formula	space group	theory	spectral extent of optical hyperbolicity [eV]	mean interband ε″ (800–2500 nm)
CaAg₂Bi₂	Cmcm	r²SCAN+rVV10	0.00	37
Sr₅Pt₂Ag	I4/mcm	DFT (r2SCAN)	0.00	28